Calculated properties

NaC (I4_1/acd) | GGA-PBE | magnetic moment per atom 0.00 μB/atom
YLiCs2Sb2 (Ibam) | r²SCAN | crystal density 4.17 g/cm³ | energy of cohesion 2.92 eV atom⁻¹
PtNi4O6 (P2/m) | r2SCAN+rVV10 | max. atomic moment 1.56 μB | spontaneous magnetization 0.00 T | E(lowest non-FM order) − E(FM) -73 meV per magnetic atom
ErTl3Br6 (C2) | HSE (remark: 4f levels left out) | calculated energy gap 3.75 eV